Calculated properties

| crystal | space group | case | method | formation energy E_f [eV] |
|---|---|---|---|---|
| dihafnium silicide (Hf2Si) | I4/mcm, tetragonal | neutral Hf vacancy, hafnium-rich environment | r2SCAN meta-GGA | 4.75 |
| HoCo4Ni | P-6m2, hexagonal | neutral Co vacancy, cobalt-rich environment | r2SCAN meta-GGA | 0.89 |
| Mg2HgF6 | P42/mnm, tetragonal | neutral F vacancy, fluorine-rich environment | r2SCAN+rVV10 | 4.40 |
| MgZn4O5 | Cmc21, orthorhombic | neutral O vacancy, oxygen-rich environment | r2SCAN meta-GGA | 4.10 |
| Cd3BeSe4 | I-42m, tetragonal | neutral Se vacancy, selenium-rich environment | r2SCAN+rVV10 | 2.68 |
| AgCu2AsTe4 | I-42m, tetragonal | neutral Cu vacancy, copper-rich environment | r2SCAN+rVV10 | 0.19 |
| Hg5Ga2Se8 | I-4m2, tetragonal | neutral Se vacancy, selenium-rich environment | r2SCAN+rVV10 | 1.60 |
| manganese metasilicate (MnSiO3) | C2/c, monoclinic | neutral O vacancy, oxygen-rich environment | r2SCAN meta-GGA | 5.51 |